Q: What does transition-state theory on r2SCAN+rVV10 give for the reaction W-O + H2O → W-OH + H-O of one molecule with one W-O bond in amorphous WO₃ network (single typical site: bond length 1.94 Å, W under attack with 6 O neighbors, departing O with 2 W neighbors and a bond angle of 121°) (remark: not checked against measurements; a learned potential made the glass; other bonds change too; its cells are open ones, with large voids; may be several orders of magnitude too high; the search is unsure in glasses with a metal; the highest of 2 saddles; rough, as the saddle's unstable mode wasn't resolved; a higher saddle may lie on the way; no tunnelling or back reaction)?
A: The decadic logarithm of the rate in s⁻¹, normalised per bond, with the dissolved molecules in equilibrium with 1 bar of gas at 25 °C is -13.0.